{"formula": "SnSi₅", "sg": "P31m, no. 157", "case": "neutral interstitial hydrogen (Hᵢ), 36-atom cell, Si-rich", "xc": "DFT-PBE", "defect formation enthalpy ΔHf [eV]": 1.14}
{"formula": "BiInBr₆", "case": "neutral bismuth vacancy defect (Vac_Bi) in a sheet, under +2.4% of biaxial strain in its plane, 32-atom cell, from the pure elements", "xc": "MACE-MPA-0 (machine-learned potential)", "defect formation enthalpy ΔHf [eV]": 4.26}
{"formula": "CuSnF6", "sg": "P-1", "case": "neutral Cu vacancy, 32-atom cell, from the pure elements", "xc": "DFT-r2SCAN", "remark": "doubtful: it includes the strain energy of another functional's geometry", "defect formation enthalpy ΔHf [eV]": 5.44}
{"formula": "KLaAl₈", "sg": "C2/m, no. 12", "case": "neutral aluminum vacancy defect (Vac_Al) (site 1 of 4), 30-atom cell, from the pure elements", "xc": "DFT-PBE", "defect formation enthalpy ΔHf [eV]": 1.03}
{"formula": "Zn4S3Se", "sg": "P3m1", "case": "neutral Zn vacancy (site 1 of 4), 32-atom cell, from the pure elements", "xc": "PET-OMat-S (machine-learned potential)", "defect formation enthalpy ΔHf [eV]": 3.69}
{"formula": "magnesium oxide", "sg": "P4₂/mnm, no. 136", "case": "neutral oxygen vacancy defect (Vac_O), 32-atom cell, Mg-rich", "xc": "SevenNet-l3i5+D3(BJ) (machine-learned potential)", "defect formation enthalpy ΔHf [eV]": 1.08}
{"formula": "r-boron nitride", "sg": "R3m, no. 160", "case": "neutral interstitial oxygen (Oᵢ), 50-atom cell, N-rich", "xc": "rVV10", "defect formation enthalpy ΔHf [eV]": 1.57}
{"formula": "RbAu₄In₂", "sg": "I4/mcm, no. 140", "case": "neutral gold antisite on the indium site (Au_In), 28-atom cell, from the pure elements", "xc": "DFT-PBEsol", "defect formation enthalpy ΔHf [eV]": 0.65}
{"formula": "Ge₂As₂Te₅", "sg": "P-3m1, no. 164", "case": "neutral tellurium antisite on the arsenic site (Te_As), 36-atom cell, from the pure elements", "xc": "rVV10", "defect formation enthalpy ΔHf [eV]": 0.65}
{"formula": "Ge₂Si", "sg": "P3m1, no. 156", "case": "neutral germanium vacancy defect (Vac_Ge) (next to 1 Ge and 3 Si), 24-atom cell, Ge-rich", "xc": "DFT-PBEsol", "remark": "doubtful: it includes the strain energy of another functional's geometry", "defect formation enthalpy ΔHf [eV]": 2.24}
{"formula": "Hf2GeSiO8", "sg": "I-4m2", "case": "neutral Hf vacancy (site 2 of 2), 48-atom cell, from the pure elements", "xc": "MACE-MPA-0 (machine-learned potential)", "defect formation enthalpy ΔHf [eV]": 18.06}
{"formula": "Hf₂TaS₅Se", "sg": "P3m1, no. 156", "case": "neutral sulfur vacancy defect (Vac_S) (site 5 of 5), 36-atom cell, from the pure elements", "xc": "PBE+D3(BJ)", "defect formation enthalpy ΔHf [eV]": 3.36}